Calculated properties

| formula | case | theory | ionization potential [eV] |
|---|---|---|---|
| GeTe | (11-20) film, about 13 Å thick | HSE06 | 5.1 |